{"compound": "NaAgCdSe₂", "space_group": "P3m1, no. 156", "method": "DFT-r2SCAN", "enthalpy of formation [eV atom⁻¹]": -0.74}
{"compound": "LiBeN", "space_group": "P2₁/c, no. 14", "method": "AFQMC on cohesion (against r2SCAN)", "AFQMC correction to E_coh [eV atom⁻¹]": -0.06}
{"compound": "ordered YTe₀.₅S₀.₅", "space_group": "R3m, no. 160", "method": "DFT-r2SCAN", "bulk modulus K [GPa]": 79}
{"compound": "K₄Pb₃O₈", "space_group": "R-3m, no. 166", "method": "DFT-HSE06", "theoretical direct band gap [eV]": 1.93}
{"compound": "Mn2Fe5", "space_group": "P-1", "method": "DFT-r2SCAN", "average volume per atom [Å³/atom]": 12.4}
{"compound": "aluminum orthoarsenate", "space_group": "I-4, no. 82", "method": "a learned potential, harmonic, on a structure that the potential relaxed and DFT didn't", "lowest Γ-point optical phonon frequency from a machine-learned potential (negative if imaginary) [cm-1]": 143, "ω_max(Γ) (MLIP, no LO-TO splitting) [cm-1]": 1010, "lowest cell-doubling zone-boundary phonon frequency (MLIP, imaginary modes shown as negative) [cm-1]": 34, "frequency of the most unstable phonon mode with a machine-learned interatomic potential (negative, or 0 if all modes are stable) [cm-1]": 0, "maximum phonon frequency (machine-learning potential) [cm-1]": 1069, "average vibrational frequency calculated with a machine-learned force field [cm-1]": 479}
{"compound": "Ba₃SnRuO₇", "space_group": "Cmcm, no. 63", "method": "PBEsol+DMFT at 600 K", "share of the density of states projected onto magnetic ions at the poorer gap edge in dynamical mean-field theory (0 if there is no gap or a wide band sets it) [%]": 76}
{"compound": "CaGa₃", "space_group": "Pm-3m, no. 221", "method": "DFT-r2SCAN", "theoretical density [g/cm3]": 5.25, "ΔE vs. competing phases [meV atom⁻¹]": 195, "cohesive energy per atom [eV atom⁻¹]": 2.94, "density of states at the Fermi level [per eV per atom]": 0.36}
{"compound": "SbPO₂F₆", "space_group": "P-1, no. 2", "method": "the RPA on formation and cohesion (on r2SCAN's orbitals)", "atomisation energy per atom within the random phase approximation (RPA) [eV atom⁻¹]": 3.90, "formation energy in the random phase approximation [eV atom⁻¹]": -2.36}
{"compound": "Cs₂BeO₂", "space_group": "P2₁/c, no. 14", "method": "DFT-r2SCAN", "theoretical band gap [eV]": 3.34}
{"compound": "HfNb₂H₄", "space_group": "I4₁/a, no. 88", "method": "DFT-PBEsol", "G [GPa]": 59, "elastic modulus [GPa]": 158}
{"compound": "Ba2CaSbO5F", "space_group": "I4mm", "method": "DFT-r2SCAN", "average volume per atom [Å³/atom]": 15.4}